First-principles data

Formula & Symmetry & Case & Method & Remark & Result \\
\hline
InGaZnO4 & P2/m & Mg on Zn's site next to interstitial H, Ga and Zn ordered in rows, charge +1 & r2SCAN & - & net atomic charge from Bader analysis for one O atom 1.1 Å from the center of the defect -1.35 e; net atomic charge from Bader analysis for one O atom 1.8 Å from the center of the defect -1.35 e; net atomic charge from Bader analysis for one O atom 2.6 Å from the center of the defect -1.38 e; net atomic charge from Bader analysis for one O atom 2.7 Å from the center of the defect -1.38 e; net atomic charge from Bader analysis for one Zn atom 2.7 Å from the center of the defect 1.33 e; net atomic charge from Bader analysis for one Ga atom 2.7 Å from the center of the defect 1.94 e \\
gas-phase dissociative ionization e⁻ + SiEt(OMe) → SiEt⁺ + OCH3 + 2 e⁻ & - & - & B2GP-PLYP-D3(BJ)//ωB97X-D3(BJ) & not checked against measurements & 0 K thermochemical limit for the reaction 11.45 eV \\
interstitial N inside the layer in free-standing monolayer ZrNCl (β) & - & - & rev-vdW-DF2 & one charge is never the lowest in HSE06 (negative U); such values missed their lab check & (0/+) level relative to the valence band maximum 0.72 eV; donor ionization energy (0/+) 1.19 eV; absolute (+1/0) transition level (vacuum level = 0) -6.16 eV; acceptor ionization energy (−/0) 0.90 eV; (−/0) level's depth below the conduction band minimum 1.01 eV; absolute (0/-1) transition level (vacuum level = 0) -5.98 eV \\
monoclinic (P21/c) Hf0.5Zr0.5O2 with Si on 3.12% of the cation sites and uncompensated vacancies on 1.56% of the O sites & - & stress-free, one quasi-random Zr16Hf15SiO63 cell & r²SCAN+rVV10 & - & average effective coordination number of Si 4.9; mean Si bond length 1.778 angstrom; average effective coordination number of Hf 6.7; mean Hf bond length 2.124 angstrom; average effective coordination number of Zr 6.4; mean Zr bond length 2.135 angstrom \\
AlH$_{2}$⁻ + Cl dissociation channel of electron attachment to an isolated AlH$_{2}$Cl molecule & - & - & PBE0-D3(BJ)//ωB97X-D3(BJ) & not checked against measurements & 0 K thermochemical limit for the reaction 4.01 eV \\
an isolated pair of neutral Rh and La atoms & - & lowest electronic state found, head-on collision, by centre-of-mass energy & scalar-relativistic LDA & not checked against measurements & turning-point distance for a collision energy of 1 eV 1.635 angstrom; turning-point distance for a collision energy of 3 eV 1.603 angstrom; turning-point distance for a collision energy of 10 eV 1.520 angstrom; turning-point distance for a collision energy of 30 eV 1.382 angstrom; turning-point distance for a collision energy of 100 eV 1.174 angstrom; turning-point distance for a collision energy of 300 eV 0.962 angstrom \\
wurtzite AlN & P63mc & interstitial N, charge +3, atom: Al with 5 N at 1.84 to 2.32 Å and 3 Al at 2.59 to 2.60 Å, 2.3 Å from the defect & PBEsol ΔSCF on r²SCAN geometries & such values missed their lab check, which had only other elements & Al 2p core-level shift relative to the perfect crystal 1.69 eV \\
Si & Fd$\bar{3}$m & ordered alloy with Zn substituting for 1 of 16 Si atoms, cell formula Si$_{15}$Zn, SG F$\bar{4}$3m, charge 0, tensile axis [111], other σ$_{ij}$ = 0 & RPBE & not checked against measurements; earlier instabilities weren't tested & ideal tensile strength (first maximum of the true stress) 16.4 GPa; engineering strain corresponding to the ideal tensile strength 18.6 %; relative change in theoretical tensile strength σ$_{th}$ vs. the pure host -10.6 % \\